Calculations on the (V_N + Cd_Ga) complex in wurtzite GaN (charge +1, spin 1/2, about Cs symmetry, nucleus: Ga with 4 N at 1.89 to 1.96 Å, 3.18 Å from the atom with the most spin) with HSE06 (remark: this charge is never the stable one; rough, as it's sensitive to the k-mesh; the isotropic part lacks core polarization) yield a principal ⁶⁹Ga hyperfine value (smallest in size) of 19.1 MHz, a principal ⁶⁹Ga hyperfine value (middle in size) of 19.1 MHz and a principal ⁶⁹Ga hyperfine value (largest in size) of 21.5 MHz.